formula; symmetry; method; states at the Fermi level [per eV per atom]
CaIn3; P63/mmc; DFT (r2SCAN); 0.38
Sr3In4Bi4; Immm; r2SCAN+rVV10; 0.26
Ni8RhTe8; Fm-3m; DFT (r2SCAN); 0.87
Pd5CuGa6; Cmmm; DFT (r2SCAN); 0.26